Simulation summary

Compound	Case	Theory	Remark	¹⁷O QCC (C_Q) [MHz]
amorphous InGaZnO4 (a-InGaZnO4)	O atom (bonded to 2 In and 2 Zn; 3.18 Å from the defect) at an O vacancy holding one H (charge +1; as H on metal; the missing O was bonded to 2 Ga and 1 Zn; nearest metals Ga at 1.9 Å, Zn at 2.4 Å, Ga at 2.9 Å, Ga at 3.0 Å and In at 3.5 Å)	LAK on r²SCAN geometries	such values missed their lab check; a learned potential made the glass	1.85